First-principles data

| Compound | Case | Method | Remark | Result |
|---|---|---|---|---|
| Mo(110) (clean surface) | MoO2Cl2 adsorbed on a full inhibitor layer of butyltrihydroxysilane (bound by Si(nBu)(OH)3 → SiC4H11O3* + ½ H2; 5.2 per nm²), supercell area of 1.54 nm² | transition-state theory on rev-vdW-DF2//r2SCAN+rVV10 | not checked against measurements; the adsorbed precursor is ionized, so this holds only at about one per cell; the reference layer relaxed to a lower form; with estimated vibrations | Arrhenius parameter E_a of molecular desorption at 400 °C 0.67 eV; log10 k_des (k_des in s⁻¹) for desorption of the intact molecule at 250 °C 9.9; log10 k_des (k_des in s⁻¹) for desorption of the intact molecule at 400 °C 11.4; log10 k_des (k_des in s⁻¹) for desorption of the intact molecule at 550 °C 12.3 |
| bare W(110) | MoCl5 adsorbed on a full inhibitor layer of butanal (bound by butanal → C4H7O* + ½ H2; 4.0 per nm²), less one molecule per cell,, 1.48 nm² cell, gas at 10 Pa | transition-state theory on rev-vdW-DF2//r2SCAN+rVV10 | not checked against measurements; the inhibitors move aside, over an unknown barrier; with estimated vibrations | log10 of the equilibrium fractional coverage by the intact molecule at 400 °C, ignoring reactions 0.0 |
| a-Si3N4 surface bearing 4.3 NH2 groups and 4.3 NH groups per nm² | tris(methylcyclopentadienyl)yttrium adsorbed, supercell area of 1.16 nm² | transition-state theory on ωB97M-V//r2SCAN+rVV10 | not checked against measurements; one patch of a glass that a learned potential made; the reference surface relaxed to a lower form; the slab has a lower form | Arrhenius parameter E_a of molecular desorption at 250 °C 1.52 eV; log10 k_des (k_des in s⁻¹) for desorption of the intact molecule at 150 °C 1.3; log10 k_des (k_des in s⁻¹) for desorption of the intact molecule at 250 °C 4.8; log10 k_des (k_des in s⁻¹) for desorption of the intact molecule at 350 °C 7.1; log10 k_des (k_des in s⁻¹) for desorption of the intact molecule at 450 °C 8.8 |
| amorphous SiO2 with 4.1 OH per nm² | reaction O-H* + MoCl5 → O-MoCl4* + HCl at a full inhibitor layer of phenol (bound by phenol + OH* → C6H5O* + H2O; 4.1 per nm²), less one molecule per cell,, 1.45 nm² cell | r2SCAN+rVV10 | one patch of a glass that a learned potential made; the slab has a lower form | partial charge of the reacting O atom at the transition state from Bader analysis -1.41 e; partial charge of the reacting H atom at the transition state from Bader analysis 0.48 e; partial charge of the reacting Mo atom at the transition state from Bader analysis 2.14 e; partial charge of the reacting Cl atom at the transition state from Bader analysis -0.45 e |
| model native oxide of copper, Cu2O(100) with 5.6 bridging OH per nm², holding the surface product of O-H* + MoF6 → O-MoF5* + HF | H2 adsorbed, supercell area 1.43 nm², p_gas = 10 Pa | transition-state theory on HSE06-D3(BJ)//r2SCAN+rVV10 | not checked against measurements; its electronic state is in doubt; the precursor's own reaction is doubtful | log10 of the equilibrium fractional coverage by the intact molecule at 250 °C, ignoring reactions -7.4 |
| Cu(111) (clean surface) | reaction Hf(NMe2)4 → Hf(NMe2)3* + NMe2* (Hf(NMe2)4 = tetrakis(dimethylamido)hafnium) at a full inhibitor layer of isopropanol (bound by iPrOH → C3H7O* + ½ H2; 3.4 per nm²), less one molecule per cell,, supercell area of 1.48 nm² | r2SCAN+rVV10 | not checked against measurements; an unconfirmed saddle; the inhibitors move aside, over an unknown barrier | transition-state level, with the zero of energy at the separated reactants 0.14 eV; barrier height measured from the adsorbed state 1.14 eV |
| hydroxylated monoclinic HfO2(-111) surface with 2.3 terminal and 2.3 bridging OH groups per nm² | reaction O-[C3H9Si]* + Ru(EtCp)2 → O-Ru(EtCp)* + [C3H9Si]EtCp (Ru(EtCp)2 = bis(ethylcyclopentadienyl)ruthenium) at a full inhibitor layer of (dimethylamino)trimethylsilane (bound by SiMe3(NMe2) + H* → SiC3H9* + C2H7N; 3.1 per nm²), less one molecule per cell,, supercell area 1.31 nm², p_gas = 10 Pa | transition-state theory on ωB97M-V//r2SCAN+rVV10 | not checked against measurements; from a constrained structure, not a true saddle; the reference layer relaxed to a lower form; with estimated vibrations | lg(k/s⁻¹) for the reaction starting from the adsorbed state, 250 °C -33.8 |
| bare (110) face of NiAl | reaction Hf(NMe2)4 → Hf(NMe2)3* + NMe2* (Hf(NMe2)4 = tetrakis(dimethylamido)hafnium) at a full inhibitor layer of butanethiol (bound by BuSH → C4H9S* + ½ H2; 6.5 per nm²), less one molecule per cell,, supercell area 0.92 nm², p_gas = 10 Pa | transition-state theory on r2SCAN+rVV10 | not checked against measurements; a lower path may exist; a product has no bond to the surface, and might desorb; a surface atom is drawn up, over an unknown barrier; an inhibitor lifts off the surface, over an unknown barrier; an unconfirmed saddle; includes a rearrangement of the surface; the inhibitors move aside, over an unknown barrier; the reference layer relaxed to a lower form; with estimated vibrations | log10 of the reverse rate constant in s⁻¹ at 250 °C 10.0 |
| bare CoSi2(111), ending in a Si-Co-Si trilayer | reaction [C6H6N]* + MoCl5 → Cl* + [C6H6N]MoCl4 at a full inhibitor layer of aniline (bound by aniline → C6H6N* + H*; 3.6 per nm²), 1.10 nm² cell | rev-vdW-DF2//r2SCAN+rVV10 | not checked against measurements; an unconfirmed saddle | transition-state level, with the zero of energy at the separated reactants 0.82 eV |
| bare cubic TaN(100), distorted | reaction Hf(OiPr)4 → C12H27HfO4* + H* (by C-H scission, on the surface's metal atoms; Hf(OiPr)4 = tetraisopropoxohafnium), 1.54 nm² cell, gas at 10 Pa | transition-state theory on rev-vdW-DF2//r2SCAN+rVV10 | this method missed its lab check on sticking probabilities; a structure isn't fully relaxed; its electronic state is in doubt; the ideal slab's distortion is peculiar to this cell | lg(r_net / s⁻¹) per site, competing pathways excluded, T = 150 °C 0.9; lg(r_net / s⁻¹) per site, competing pathways excluded, T = 250 °C 3.1; lg(r_net / s⁻¹) per site, competing pathways excluded, T = 350 °C 3.9; lg(r_net / s⁻¹) per site, competing pathways excluded, T = 450 °C 4.0 |
| NH2/H-terminated Si(100)-(2×1) (one of each per dimer, all NH2 on the same side of the dimer row) | HfCl4 adsorbed, supercell area 1.18 nm², p_gas = 10 Pa | transition-state theory on HSE06-D3(BJ)//r2SCAN+rVV10 | not checked against measurements | log10 of the equilibrium fractional coverage by the intact molecule at 250 °C, ignoring reactions 0.0 |
| Ru(0001) (clean surface) | bis(cyclopentadienyl)dimethylhafnium adsorbed on a full inhibitor layer of 3-hexyne (bound by hexyne → C6H9* + ½ H2; 3.2 per nm²), supercell area of 1.57 nm² | r2SCAN+rVV10 | not checked against measurements | adsorption energy for molecular (undissociated) adsorption, negative if favourable -0.68 eV |
| bare Cu(111) versus methylated amorphous SiO2 (a model of SiOCH), with 2.8 Si-CH3 and 1.4 OH per nm² | initial uptake of dicarbonyl(cyclopentadienyl)cobalt with no inhibitor, precursor at 10 Pa | transition-state theory on r2SCAN+rVV10 (no better than guessing on published processes) | this method missed its lab check on sticking probabilities; first steps on ideal surfaces, not a film's selectivity; one patch of a glass that a learned potential made; the slab may have a lower form; this approach missed its lab check on selectivity; uptake on Cu(111) may be too high | base-10 logarithm of the uptake rate on Cu(111) relative to SiOCH at 150 °C 19.3 |
| Si0.5Ge0.5(100), with OH on each dimer's Si and H on its Ge, on alternate sides of the row | reaction O-H* + Ru(tmm)(CO)3 → O-Ru(CO)3(tmm·H)* (Ru(tmm)(CO)3 = tricarbonyl(trimethylenemethane)ruthenium) at a full inhibitor layer of (dimethylamino)trimethylsilane (bound by SiMe3(NMe2) + H* → SiC3H9* + C2H7N; 3.3 per nm²), less one molecule per cell,, 1.22 nm² cell, gas at 10 Pa | transition-state theory on optB88-vdW//r2SCAN+rVV10 | not checked against measurements; one random arrangement of the alloy; with estimated vibrations | Arrhenius activation energy of the reaction from the adsorbed state at 250 °C 1.34 eV; lg(k/s⁻¹) for the reaction starting from the adsorbed state, 250 °C -0.9; log10 of the reverse rate constant in s⁻¹ at 250 °C 4.4; base-10 logarithm of the per-site forward rate in s⁻¹ at 250 °C, assuming no reverse reaction -8.2 |
| wurtzite CoO(0001) with 5.7 bridging OH per nm² (a model of cobalt's native oxide) | reaction C4H12NSi* + H2 → C4H13NSi + H* at a full inhibitor layer of bis(dimethylamino)dimethylsilane (bound by SiMe2(NMe2)2 + H* → SiC4H12N* + C2H7N; 2.8 per nm²), 1.40 nm² cell, gas at 10 Pa | transition-state theory on optB88-vdW//r2SCAN+rVV10 | r2SCAN+rVV10 missed its lab check on layers' densities and losses; a higher saddle may lie on the way; this method nearly closes the oxide's gap; with estimated vibrations | lg(r_net / s⁻¹) per site, competing pathways excluded, T = 150 °C -24.1; lg(r_net / s⁻¹) per site, competing pathways excluded, T = 250 °C -19.0; lg(r_net / s⁻¹) per site, competing pathways excluded, T = 350 °C -15.5; lg(r_net / s⁻¹) per site, competing pathways excluded, T = 450 °C -12.9 |
| amorphous MoO3 with 4.1 OH/nm² (model of the native oxide on Mo) | reaction O-H* + Ru(tmm)(CO)3 → O-Ru(CO)3(tmm·H)* (Ru(tmm)(CO)3 = tricarbonyl(trimethylenemethane)ruthenium) at a full inhibitor layer of aniline (bound by aniline + OH* → C6H6N* + H2O; 2.7 per nm²), supercell area of 1.46 nm² | HSE06-D3(BJ)//r2SCAN+rVV10 | not checked against measurements; a surface atom is drawn up, over an unknown barrier; from a constrained structure, not a true saddle; one patch of a glass that a learned potential made | transition-state level, with the zero of energy at the separated reactants 0.60 eV; barrier height measured from the adsorbed state 1.47 eV; ΔE_TS = E_TS(with inhibitor) − E_TS(without inhibitor), best site on each surface 0.62 eV |
| 4H-SiC(0001) surface with one OH group bonded to each topmost Si | tetrakis(tert-butoxo)hafnium adsorbed, supercell area of 1.80 nm² | transition-state theory on r2SCAN+rVV10 | not checked against measurements; on the hexagonally stacked one of this polytype's two terraces | Arrhenius parameter E_a of molecular desorption at 250 °C 0.77 eV; log10 of the pre-exponential for desorption of the adsorbed molecule without reaction, in s⁻¹, at 250 °C 19.4; log10 k_des (k_des in s⁻¹) for desorption of the intact molecule at 150 °C 10.2; log10 k_des (k_des in s⁻¹) for desorption of the intact molecule at 250 °C 11.9; log10 k_des (k_des in s⁻¹) for desorption of the intact molecule at 350 °C 13.1 |
| bare C54-TiSi2(001) | reaction [C4H7O]* + Hf(NMe2)4 → NMe2* + [C4H7O]Hf(NMe2)3* (Hf(NMe2)4 = tetrakis(dimethylamido)hafnium) at a full inhibitor layer of butanal (bound by butanal → C4H7O* + H*; 3.8 per nm²), 1.57 nm² cell, gas at 10 Pa | transition-state theory on optB88-vdW//r2SCAN+rVV10 | not checked against measurements; from a constrained structure, not a true saddle; other bonds change too; the product can fall back, so it assumes a further step that takes 1 s; the slab has a lower form; with estimated vibrations | lg(r_net / s⁻¹) per site, competing pathways excluded, T = 150 °C -18.0; lg(r_net / s⁻¹) per site, competing pathways excluded, T = 250 °C -18.5; lg(r_net / s⁻¹) per site, competing pathways excluded, T = 350 °C -18.9 |
| a-Al2O3 with an OH site density of 7.2 sites/nm² | reaction O-[C3H9Si]* + WF6 → O-WF5* + [C3H9Si]F at a full inhibitor layer of (dimethylamino)trimethylsilane (bound by SiMe3(NMe2) + H* → SiC3H9* + C2H7N; 2.7 per nm²), supercell area of 1.11 nm² | r2SCAN+rVV10 | one patch of a glass that a learned potential made; the slab has a lower form | partial charge of the reacting O atom at the transition state from Bader analysis -1.34 e; partial charge of the reacting Si atom at the transition state from Bader analysis 3.00 e; partial charge of the reacting W atom at the transition state from Bader analysis 3.41 e; partial charge of the reacting F atom at the transition state from Bader analysis -0.80 e |
| bare (100) face of TiN | reaction Hf(MeCp)2Me2 → Hf(MeCp)Me2* + MeCp* (Hf(MeCp)2Me2 = dimethylbis(methylcyclopentadienyl)hafnium), supercell area of 1.78 nm² | r2SCAN+rVV10 | this method missed its lab check on barriers | barrier height measured from the adsorbed state 1.42 eV; transition-state level, with the zero of energy at the separated reactants 0.20 eV |
| hydroxylated h-La2O3(0001) with 10.0 OH nm⁻² | reaction [C4H9S]* + MoO2Cl2 → Cl* + [C4H9S]MoO2Cl at a full inhibitor layer of butanethiol (bound by BuSH + OH* → C4H9S* + H2O; 5.8 per nm²), supercell area of 1.20 nm² | r2SCAN+rVV10 | not checked against measurements; from a constrained structure, not a true saddle; the constraint may raise the top; the slab has a lower form; the surface has many forms, and lower ones may exist | transition-state level, with the zero of energy at the separated reactants 0.81 eV; barrier height measured from the adsorbed state 1.13 eV |
| bare Co(0001) | reaction Hf(OiPr)4 → C12H27HfO4* + H* (by C-H scission; Hf(OiPr)4 = tetraisopropoxohafnium), 1.47 nm² cell, gas at 10 Pa | transition-state theory on rev-vdW-DF2//r2SCAN+rVV10 | this method missed its lab check on sticking probabilities; with estimated vibrations | Arrhenius activation energy of the reaction from the adsorbed state at 250 °C 0.72 eV; lg(k/s⁻¹) for the reaction starting from the adsorbed state, 250 °C 6.3; log10 of the reverse rate constant in s⁻¹ at 250 °C 8.1; log10 of the reactive sticking coefficient at 250 °C 0.0 |
| hydroxylated monoclinic ZrO2 (-111) surface with a bridging OH density of 4.5 nm⁻² | reaction [C6H5N]H* + Zr(NMe2)4 → [C6H5N]Zr(NMe2)3* + HNMe2 (Zr(NMe2)4 = tetrakis(dimethylamido)zirconium) at a full inhibitor layer of aniline (bound by aniline + OH* → C6H6N* + H2O; 2.3 per nm²), less one molecule per cell,, supercell area of 1.33 nm² | ωB97M-V//r2SCAN+rVV10 | not checked against measurements | transition-state level, with the zero of energy at the separated reactants -1.09 eV; barrier height measured from the adsorbed state 1.37 eV; energy of the adsorbed products relative to the separated reactants -2.42 eV; reaction energy from the separated reactants to the separated products -2.81 eV |
| amorphous Ta2O5 at an OH density of 4.7 per nm² on which Mo(C6H6)2 has bound as O-Mo(C6H6)(C6H6·H)* by taking H from a surface O-H* | reaction Mo(C6H6)(C6H6·H)* + H2 → Mo(C6H6·H)(H2)* + C6H6 (with the co-reactant's H-H bond parted), supercell area of 1.27 nm² | ωB97M-V//r2SCAN+rVV10 | not checked against measurements; one patch of a glass that a learned potential made; the slab has a lower form | reaction energy from the separated reactants to the separated products 1.37 eV |